Computed values

crystal  symmetry  method  formation energy [eV atom⁻¹]
trigonal Ag₂SnAs₂  No. 164  r²SCAN  0.1